formula; symmetry; system; method; remark; result; experiment
Bi12SnO19; R3, No. 146; -; r²SCAN+rVV10; -; bulk modulus B0 49 GPa; -
Ta36AuSi17C18; P-6m2, No. 187; -; r2SCAN; -; "elastic shear modulus 116 GPa; Young's modulus (Y) 299 GPa"; -
CaYO2; P4/nmm, No. 129; -; a search for other structures (r²SCAN, from learned potentials' guesses); -; energy difference E(lowest other structure found) − E(crystal) 20 meV/atom; -
La2MgGeO6; R-3; -; HSE06; -; volume 11.7 Å³ per atom; -
MgPd4; Cmmm, No. 65; (151) slab; r2SCAN; -; surface formation energy 1.41 J m-2; -
Sr5Ta6O20; P-1, No. 2; -; r2SCAN; -; "mass density 7.10 g/cm^3; E_hull (compound itself excluded from the hull) 17 meV/atom; cohesive energy 6.97 eV atom⁻¹"; -
KAgAl3; I4mm; -; r2SCAN; -; formation energy from the elements 0.05 eV atom⁻¹; -
rock-salt TlCl; -; -; HSE06; -; calculated E_gap 3.03 eV; TlCl (cubic, Pm-3m): band gap = 3.2 eV
Fe2O3; Pbca, No. 61; ion: O, by: vacancy, directions: 1; r²SCAN+U (on a learned potential's structures, which DFT didn't relax again where its forces were small, with any size correction from that potential's own relaxations); here with no correction for the supercell's size; O vacancy migration barrier along the lowest-energy path 0.65 eV; -
Sr8HfIr4Ta3O24; P-1, No. 2; -; r2SCAN; -; volume 12.7 Å³ per atom; -
Cr3Ru2HgGe; P4/nmm, No. 129; -; r2SCAN; -; bulk modulus B0 112 GPa; -
low-BaSi2O5; -; carriers: electrons; HSE06 with spin-orbit coupling where it matters, over all directions; -; electron band mass 0.48 m_0; -
B2S3; P-6c2, No. 188; -; vdW-DF3-opt2; -; "interlayer sliding barrier 0.22 meV Å⁻²; energy barrier for interlayer sliding at the more resistant gap if two exist 0.22 meV Å⁻²"; -
Ba2Sc8Ni7Sb8S2; P-4m2; -; r2SCAN; -; calculated E_gap 0.00 eV; -
Ta18Nb8HgBi4; P4/mmm, No. 123; -; r2SCAN; -; volume 20.8 Å³ per atom; -
Na4TiO4; Cmcm; (001) surface; r2SCAN; -; surface formation energy 0.69 J m-2; -